Calculated properties

1. TaNiTi2 [P4/mmm]: rev-vdW-DF2 volume 15.4 Å^3/atom
2. Mn2OsSi [Pmmm]: MACE-MPA-0 (machine-learned potential) volume 12.1 Å^3/atom
3. Co4Mn3Fe [Im-3m, #229]: MEAM (force field) volume 11.5 Å^3/atom
4. Ta2RhAu [P4/mmm, #123]: r²SCAN volume 16.3 Å^3/atom